Simulation summary

| Crystal | System | Functional | Remark | Result |
|---|---|---|---|---|
| an O vacancy in amorphous In-Ga-Zn oxide (In:Ga:Zn = 3:2:1) | 174-atom sample no. 2 | DD-PBE0 | a learned potential made the glass; not checked against measurements; the highest saddle's energy is only estimated; corrected for the glass's own relaxation | long-range migration barrier from the deepest site (charge +2) 1.49 eV |
| missing oxygen atom in amorphous In-Ga-Zn oxide with In, Ga and Zn in the atomic ratio 1:1:4 | independent structural model 4 with 156 atoms | DD-PBE0 | a learned potential made the glass; not checked against measurements | long-range migration barrier from the deepest site (charge +2) 1.66 eV |
| interstitial hydrogen in amorphous indium gallium zinc oxide (In:Ga:Zn = 2:3:1) | independent structural model 8 with 174 atoms | r2SCAN | a learned potential made the glass; the activation energy is too high, to judge by measurements | long-range migration barrier from the deepest site (charge +1) 1.29 eV |
| V_O in amorphous In-Ga-O (In:Ga = 1:5 at. ratio) | independent structural model 5 with 180 atoms | HISS | a learned potential made the glass; not checked against measurements | long-range migration barrier from the deepest site (charge +2) 1.76 eV |